Calculated properties

Formula  Space group  System  Theory  Remark  Result  expt.
scandium iron phosphide ScFe<sub>4</sub>P<sub>2</sub>  No. 136  (221) facet  r2SCAN meta-GGA  -  surface energy 1.66 J/m2  -
ordered Hg<sub>0.25</sub>Cd<sub>0.75</sub>Te  No. 121  -  r2SCAN+rVV10  -  density 6.28 g/cm³; energy above competing phases 3 meV/atom; cohesive energy 2.27 eV/atom  -
MgPt<sub>3</sub>Al<sub>4</sub> intermetallic  No. 166  -  r2SCAN meta-GGA  -  net magnetic moment 0.00 μB/atom  -
La<sub>2</sub>NiCu<sub>2</sub> intermetallic  No. 63  -  r2SCAN meta-GGA  -  volume 22.0 Å³/atom  -
AgBiO3  Pn-3  -  HSE06 hybrid DFT  -  theoretical band gap 0.45 eV  AgBiO3 (R-3): optical gap 0.87 eV (diffuse reflectance)
Mn2FeN3  P63/mmc  (10-10) surface  r2SCAN meta-GGA  -  work function 4.24 eV  -
LiSrZnAlO4  I-4  -  r2SCAN meta-GGA  -  volume 11.9 Å³/atom  -
Na<sub>3</sub>Mg<sub>2</sub>SbO<sub>6</sub>(131) surface  No. 12  -  r2SCAN meta-GGA  -  ionization energy 4.80 eV  -
thallium zirconium oxide Tl<sub>4</sub>Zr<sub>3</sub>O<sub>12</sub>  No. 2  -  HSE06 hybrid DFT  -  theoretical least direct gap 2.76 eV; theoretical band gap with spin-orbit coupling 2.63 eV  -
AcNi2As2  I4/mmm  (114) surface, no spin  r2SCAN meta-GGA  perhaps lowered by a distortion  surface energy 0.87 J/m2  -
LiBaSrBiSe  No. 129  -  r2SCAN meta-GGA  -  bulk modulus 34 GPa  -
L10 PdZn  P4/mmm  -  r2SCAN+rVV10  -  formation energy -0.60 eV/atom  -
titanium tantalum silicide TiTa<sub>3</sub>Si<sub>2</sub>  No. 65  (100) facet  r2SCAN meta-GGA  -  surface energy 2.75 J/m2  -
titanium gallium germanide Ti<sub>2</sub>Ga<sub>5</sub>Ge  No. 65  -  r2SCAN meta-GGA  -  formation energy -0.36 eV/atom  -
Fe2TeO6  P321  -  r2SCAN+rVV10  -  net magnetic moment 0.00 μB/atom  -
Co3PdPt2  P63/mcm  -  r2SCAN meta-GGA  -  theoretical band gap 0.00 eV  -
titanium mercury boride Ti<sub>3</sub>Hg<sub>2</sub>B<sub>4</sub>  No. 71  -  r2SCAN meta-GGA  -  formation energy -0.66 eV/atom  -
Ba<sub>3</sub>SbTe  No. 156  -  vdW-DF3-opt2  -  barrier to sliding 1.02 meV/Å²; barrier to sliding, at the harder gap if there are two 1.02 meV/Å²  -
magnesium palladium silicide Mg<sub>5</sub>Pd<sub>6</sub>Si  No. 65  -  r2SCAN meta-GGA  -  formation energy -0.70 eV/atom  -
ZnGa<sub>2</sub>SiAs<sub>4</sub>  No. 121  -  r2SCAN+rVV10  -  formation energy -0.35 eV/atom  -
Mn3Ga2O8  C2/m  -  HSE06 hybrid DFT  -  largest atomic moment 3.26 μB; magnetisation 0.00 T; lead of parallel spins over the best other order -20 meV per magnetic atom  -
Ni5B3  I4/mcm  (105) surface, no spin  r2SCAN meta-GGA  -  surface energy 2.38 J/m2  -
bismuth magnesium oxide Bi<sub>2</sub>Mg<sub>8</sub>O<sub>11</sub>  No. 3  -  r2SCAN+U  -  theoretical least direct gap 1.89 eV  -
L10 MnAl  -  -  r2SCAN meta-GGA  -  energy of the cheapest swap of two unlike atoms 1.10 eV  -
TaW<sub>2</sub>Pd intermetallic  No. 123  -  r2SCAN meta-GGA  -  net magnetic moment 0.00 μB/atom  -
rubidium scandium oxide RbSc<sub>15</sub>O<sub>4</sub>  No. 187  -  r2SCAN meta-GGA  -  shear modulus 44 GPa; Young's modulus 108 GPa  -
Ba<sub>2</sub>Ga intermetallic  No. 62  -  r2SCAN+rVV10  -  formation energy -0.32 eV/atom  -
Sc6CoSb2  P-62m  elements: metals  r2SCAN meta-GGA  -  energy of the cheapest swap of two unlike atoms 1.46 eV  -
Ca9(HTe)(OH)17  Cm  -  r2SCAN+rVV10  -  exfoliation energy 13.8 meV/Å²  -
actinium magnesium germanide Ac<sub>4</sub>Mg<sub>7</sub>Ge<sub>6</sub>  No. 12  -  r2SCAN meta-GGA  -  density 5.82 g/cm³; energy above competing phases 7 meV/atom; cohesive energy 3.52 eV/atom; states at Fermi level 0.28 per eV per atom  -
monoclinic SmNbO<sub>4</sub>  -  -  r2SCAN meta-GGA  -  formation energy -3.44 eV/atom  -
La2Th  I4/mmm  -  r2SCAN+rVV10  -  theoretical band gap 0.00 eV  -